Simulation summary

r2SCAN meta-GGA run on CoRu3Ni4Si4 (Pm, #6) finished: Co–neighbour distance averaged over the 13 closest atoms = 2.617 Å, Ru–neighbour distance averaged over the 13 closest atoms = 2.641 Å